Formula  System  Method  Remark  Result
silicon-I  K on a lattice site, uncharged, unpaired electrons: 1, K shifted off its ideal site, 1E20 defects per cm³  r2SCAN + T-matrix and Boltzmann transport  this method missed its lab check; leaves out scattering by the defect's spin or reorientation; rough, as an atom is too loosely held to be harmonic  mean phonon-defect scattering rate from the mass change alone (1 THz) 0.0041 ns⁻¹; mean phonon-defect scattering rate from the mass change alone (1.5 THz) 0.023 ns⁻¹; mean phonon-defect scattering rate from the mass change alone (2 THz) 0.084 ns⁻¹; mean phonon-defect scattering rate from the mass change alone (3 THz) 0.80 ns⁻¹; mean phonon-defect scattering rate from the mass change alone (4 THz) 5.7 ns⁻¹; mean phonon-defect scattering rate from the mass change alone (6 THz) 6.3 ns⁻¹
gallium zinc oxide (amorphous, 5 Ga per 1 Zn)  O atom (bonded to 3 Ga; 3.84 Å from the defect) at interstitial H (charge +1; as a hydroxyl; nearest metals Ga at 2.3 Å, Zn at 2.3 Å, Ga at 2.7 Å, Ga at 3.0 Å and Ga at 3.6 Å)  HSE06 on r2SCAN geometries  such values missed their lab check; a learned potential made the glass  quadrupole coupling C_Q of ¹⁷O 4.66 MHz
amorphous In-Ga-Zn oxide (In:Ga:Zn = 1:1:2)  O atom (bonded to 1 In, 1 Ga and 2 Zn; to 1 In, 1 Ga and 1 Zn without the defect; 2.80 Å from the defect) at interstitial H (charge +1; as a hydroxyl; nearest metals Zn at 2.4 Å, Zn at 2.4 Å, Zn at 2.5 Å, In at 2.7 Å and Zn at 2.8 Å)  HSE06 on r2SCAN geometries  such values missed their lab check; a learned potential made the glass; includes a lasting rearrangement of the glass  quadrupole coupling C_Q of ¹⁷O 2.14 MHz
clean Ge(100)-p(2×2) buckled-dimer surface after addition of 3.1 HCl per nm²  recoil ejection of H from the surface, H bonded to 1 surface Ge atom and 0.52 Å lower than the highest atom, initial velocity along the outward normal, 1.28 nm² supercell, T = 0 K  r²SCAN  -  length of its H-Ge bond to the surface (before the kick) 1.54 Å; Bader charge of the kicked H (before the kick) -0.23 e